Computed values

When a (010)-oriented surface of AgSn2Sb3 [Cc] is calculated with r2SCAN, the workfunction is 4.6 eV.
We ran r2SCAN on a (100)-oriented surface of RhAlSi [P2_1/m] and found that its workfunction is 4.6 eV.
We ran r²SCAN+rVV10 on the (021) surface of TaV2C [Cmcm] and found that its workfunction is 4.5 eV.
When a (210)-oriented surface of BiNiSe [P2_13] (nonmagnetic calculation) is calculated with RPBE, the workfunction is 4.4 eV.
When a (111)-oriented surface of Sc2Co5GaB2 [P4/mbm] is calculated with r2SCAN, the workfunction is 3.9 eV.
When the (310) surface of Zr9O2N4 [C2/m] is calculated with PBEsol, the workfunction is 2.9 eV.
When a (031)-oriented surface of Sc2ZrCo [Pnma] (nonmagnetic calculation) is calculated with PBEsol, the workfunction is 3.7 eV.
We ran r2SCAN on a (102)-oriented surface of Nd3CuGe2 [Pnma] and found that its workfunction is 2.9 eV.
We ran r2SCAN on a (11-24)-oriented surface of CeNiGe [P6_3/mmc] and found that its workfunction is 3.4 eV.
When a (20-21)-oriented surface of SrCu3Si2 [P6/mmm] is calculated with r2SCAN, the workfunction is 3.0 eV.
We ran r²SCAN+rVV10 on a (102)-oriented surface of Dy2AsSe [Pmmn] and found that its workfunction is 2.9 eV.
When a (110)-oriented surface of AuSb [Fm-3m] is calculated with r²SCAN+rVV10, the workfunction is 4.7 eV.
We ran r2SCAN on the (213) surface of MoZnAl2 [I4/mmm] and found that its workfunction is 4.3 eV.
We ran r2SCAN on a (112)-oriented surface of Zr2NiGe2 [C2/m] (nonmagnetic calculation) and found that its workfunction is 4.4 eV.
We ran r2SCAN on the (011) surface of PdSn [Pnma] and found that its workfunction is 4.4 eV.
When a (113)-oriented surface of Pd5InAs [P4/mmm] is calculated with PBEsol, the workfunction is 4.8 eV.